Q: What does r2SCAN+rVV10 give for tetragonal MgF2 (100) covered by tetragonal Ba2SnO4 (001)?
A: The work of separation is 0.256 J m⁻², the closest atomic contact across the interface is 2.77 Å and the interfacial dipole shift is -0.188 eV.

Q: What does r2SCAN+rVV10 give for Td-TaIrTe4 (001) covered by tetragonal Sn (100)?
A: The work of separation is 0.465 J m⁻², the closest atomic contact across the interface is 3.37 Å and the contact potential difference Φ(film) − Φ(substrate) is -0.445 eV.

Q: What does r2SCAN+rVV10 give for tetragonal CoPt (100) covered by bcc Li (100), fit 4?
A: The work of separation is 3.30 J m⁻², the closest atomic contact across the interface is 2.49 Å and the contact potential difference Φ(film) − Φ(substrate) is -1.65 eV.

Q: What does r2SCAN+rVV10 give for cubic InP (110) covered by cubic Rb2Te (110)?
A: The work of separation is 0.537 J m⁻², the closest atomic contact across the interface is 2.99 Å and the interfacial dipole shift is -2.21 eV.